When Mg2LaSi2H [No. 123] is calculated with DFT-r2SCAN, the magnetization M is 0.00 μB per atom.